r2SCAN predicts that monoclinic BiAu3O6 [C2/m] has a mean on site force constant (Bi) of 125 N/m, a mean on site force constant (Au) of 441 N/m and a mean on site force constant (O) of 214 N/m.